| Formula | Symmetry | Theory | E_form [eV/atom] |
|---|---|---|---|
| TcBTeO8 | No. 20 | r²SCAN+rVV10 | -1.4 |
| Hf(CN2)2 | No. 14 | r2SCAN meta-GGA | -0.6 |
| orthorhombic MgSiN2 | - | r2SCAN meta-GGA | -1.4 |
| Cs11Sb3O13 | P1 | r2SCAN meta-GGA | -1.6 |